First-principles data

Q: What does hybrid DFT (HSE06) give for CoB (I41/amd)?
A: The average DOS within approximately ±0.2 eV of the Fermi level is 0.277 states/eV per atom.

Task: estimate the DFT (r2SCAN) result for Hf2Sb (I4/mmm).
Answer: average DOS within approximately ±0.2 eV of the Fermi level 0.790 states/eV per atom, Fermi-surface average of vF 3.154 10⁵ m/s, intraband plasma frequency ωp (isotropic average) 3.574 eV, free-carrier plasma energy in the ab plane 3.286 eV, c-axis Drude plasma frequency 4.090 eV and ρ0λ averaged over transport directions 14.83 10⁻¹⁶ Ω m²

Q: What does DFT (r2SCAN) give for Cu3PTe4 (P-43m)?
A: The average DOS within approximately ±0.2 eV of the Fermi level is 0.358 states/eV per atom.

Q: What does DFT (r2SCAN) give for AgEuSeF (P4/nmm) (+2% [110] uniaxial strain)?
A: The average DOS within approximately ±0.2 eV of the Fermi level is 2.346 states/eV per atom, the electron spin polarization in an energy window around EF is 99.31 %, the largest local spin magnetic moment μ_spin is 6.806 μ_B, the E_strain is 1.654 meV per atom and the uniaxial normal stress (compression negative) is 1.309 GPa.

Q: What does DFT (r2SCAN) give for MnOsAl (P4/nmm)?
A: The average DOS within approximately ±0.2 eV of the Fermi level is 0.826 states/eV per atom.

Task: estimate the SCAN+rVV10 result for NbBS (R-3m).
Answer: average DOS within approximately ±0.2 eV of the Fermi level 0.187 states/eV per atom

Q: What does DFT-PBEsol give for TaHfC2 (R-3m)?
A: The average DOS within approximately ±0.2 eV of the Fermi level is 0.277 states/eV per atom, the Fermi-surface average of vF is 7.454 10⁵ m/s, the intraband plasma frequency ωp (isotropic average) is 6.271 eV, the free-carrier plasma energy in the ab plane is 6.176 eV, the c-axis Drude plasma frequency is 6.457 eV and the ρ0λ averaged over transport directions is 10.15 10⁻¹⁶ Ω m².

Task: estimate the vdW-DF-C09 result for MoTa4 (C2/m).
Answer: average DOS within approximately ±0.2 eV of the Fermi level 1.057 states/eV per atom

Task: estimate the HISS result for Zn2Al4Ca3 (P-62m) (remark: doubtful).
Answer: average DOS within approximately ±0.2 eV of the Fermi level 0.337 states/eV per atom

Q: What does optB86b-vdW give for AlPd2La (R-3m)?
A: The average DOS within approximately ±0.2 eV of the Fermi level is 0.518 states/eV per atom and the Fermi-surface average of vF is 5.375 10⁵ m/s.

Q: What does DFT-PBEsol give for Pb2CGe (P6_3mc)?
A: The average DOS within approximately ±0.2 eV of the Fermi level is 0.359 states/eV per atom, the isotropic shear modulus μ (Hill approximation) is 18.30 GPa, the Young's modulus E in the Hill approximation is 49.57 GPa, the C11 is 77.80 GPa, the C12 is 44.53 GPa and the C13 is 41.68 GPa.

Q: What does WC give for Zn2AuZr (Fm-3m)?
A: The average DOS within approximately ±0.2 eV of the Fermi level is 0.503 states/eV per atom and the Fermi-surface average of vF is 4.440 10⁵ m/s.

Task: estimate the DFT (LDA) result for Sc3CoAl3Sn2 (P-62m).
Answer: average DOS within approximately ±0.2 eV of the Fermi level 0.331 states/eV per atom

Q: What does hybrid DFT (HSE06) give for Cd3ZnBa2Ge4 (C222)?
A: The average DOS within approximately ±0.2 eV of the Fermi level is 0.181 states/eV per atom.

Task: estimate the HISS result for Cd2HgCu2S5 (R3m).
Answer: average DOS within approximately ±0.2 eV of the Fermi level 0.394 states/eV per atom

Q: What does DFT (r2SCAN) give for CaCd2La (Fm-3m)?
A: The average DOS within approximately ±0.2 eV of the Fermi level is 0.644 states/eV per atom, the Fermi-surface average of vF is 5.040 10⁵ m/s, the isotropic shear modulus μ (Hill approximation) is 23.93 GPa, the Young's modulus E in the Hill approximation is 60.62 GPa, the C11 is 63.52 GPa and the C12 is 33.14 GPa.